substitutional Au on the Nb site in amorphous NbN (unweighted average over sites) was studied in r²SCAN (remark: not checked against measurements; a learned potential made the glass; only 1 site gave a value; sites were chosen for an easy hop of the host's atom), where its vacancy-mediated migration barrier into an adjacent Nb vacancy equals 0.23 eV.